crystal & space group & case & method & remark & result \\
\hline
AlCu₂BSe₄ & I4̄ & Pb at the B position, 1-in-4 replacement & PET-OMat-S (machine-learned potential) & - & energy of substitution 0.49 eV \\
Ga₇P₄As₃ & Cm & Ge at the As position (site 2 of 3), 1-in-9 replacement & r2SCAN+rVV10 & - & theoretical occupied-unoccupied gap 0.000 eV \\
U2Cu4As5 & I4/mmm & - & PBEsol & - & electronic density of states near the Fermi level (within about 0.4 eV) 1.080 states/eV per atom; near-E_F spin polarization 63.65 %; maximum atom-resolved spin moment 1.602 Bohr magnetons \\
Ir₂Si(001) & Pnma & 11.5 Å thick layer & r2SCAN+SOC & - & electronic density of states near the Fermi level (within about 0.2 eV) 0.600 states/eV per atom \\
Bi2Sb4SeTe8 & Cm & - & PET-OMat-S+D3(BJ) (machine-learned potential) & - & atomic volume 32.0 Å³/atom \\
IrNb₂HfO₈ & Cmmm & - & PBEsol & - & wavenumber of the lowest-lying optical phonon at the Brillouin zone centre (negative if imaginary) 87.84 cm^-1 \\
RhSrGeSi₂ & I4mm & neutral Rh monovacancy, 25-atom simulation cell, with respect to the elemental phases & PBEsol & - & E_form 3.04 eV \\
Ga₄P₂AsSb & P222₁ & Sn at the As position, 1-in-4 replacement & r2SCAN+D3(BJ) & - & energy of substitution 1.92 eV \\
ZrTiSnS6 & - & neutral Sn-on-Ti antisite in a sheet, 36-atom cell & r2SCAN & doubtful & electron affinity χ 5.86 eV \\
Zr₃HfSe₆Te₂ & P3m1 & neutral Se monovacancy (site 2 of 6), simulation box of 36 atoms & rVV10 & - & electronic density of states near the Fermi level (within about 0.4 eV) 0.384 states/eV per atom \\
Ta2Pt & I4/mmm & - & PET-OMAD-S (machine-learned potential) & - & G_VRH 64.26 GPa; Young's modulus (Voigt–Reuss–Hill average) 176.8 GPa; C11 397.3 GPa; C12 120.2 GPa; C13 173.4 GPa; C33 408.4 GPa \\
NbZrHf₂S₈ & P3̄m1 & Se at the S position (site 1 of 4), 1-in-24 replacement & r2SCAN+SOC & - & electronic density of states near the Fermi level (within about 0.4 eV) 0.217 states/eV per atom \\
Ca₂RaSb₂ & P3̄m1 & - & PET-MAD-S 1.6 (machine-learned potential) & - & wavenumber of the lowest-lying optical phonon at the Brillouin zone centre (negative if imaginary) 48.74 cm^-1 \\
RuP₃ & P1̄ & - & LDA & doubtful: it includes the strain energy of another functional's geometry & formation energy -0.60 eV per atom \\
GaCd₂AgS₄ & Pmn2₁ & C at the S position (site 1 of 3), 1-in-16 replacement & PBEsol & - & net magnetic moment of the simulation cell (spin only) 1.926 Bohr magnetons; maximum atom-resolved spin moment 0.637 Bohr magnetons \\
CsKLu2P2O & I4mm & - & HSE06 & - & a-axis length 6.409 Å; lattice constant b 6.410 Å; unit-cell parameter c 18.11 Å; density 5.356 g/cm3; mean distance to the closest neighbouring atom 2.710 Å; average distance between Cs and its 14 nearest neighbours 3.910 Å \\